MACE-MPA-0+D3(BJ) (machine-learned potential) gives anatase HfO2 an E − E(Pbca) of 37.28 meV per atom.
PET-MAD-S 1.6 (machine-learned potential) predicts that PdS2 in P-3m1 (remark: doubtful: it includes the strain energy of another functional's geometry) has an E − E(Pbca) of 134.7 meV per atom.